Experiment gives Cu2ZnGeS4 (orthorhombic, Pmn21) a band gap of 2.1 eV. mTASK gives copper zinc germanium sulfide [Ama2, no. 40] a calculated electronic band gap of 1.28 eV.

HSEsol gives SrAuGa6 [P4/mmm, no. 123] a calculated electronic band gap of 0.00 eV.